DFT results

formula  space group  case  method  remark  result  measured
zinc-blende AlAs  F-43m  (110) surface, 14.2 Å film  SCAN  -  calculated min. direct gap 1.683 eV  bulk AlAs (F-43m): smallest direct gap = 3.0 eV (298 K)
CuPt-ordered GaInAs2  R3m  neutral In interstitial, 28-atom cell, from the pure elements  r2SCAN  doubtful  formation energy 3.20 eV  -
Cu₂NiSn (001)  Cmcm, orthorhombic  8.7 Å thick film  r2SCAN  -  WF 4.65 eV  -
TaNbN₂  Amm2, orthorhombic  neutral v_Ta, +3% biaxial (112̄0) strain, 32-atom supercell, elemental reference states  PBEsol  doubtful: it includes the strain energy of another functional's geometry  formation energy 2.63 eV  -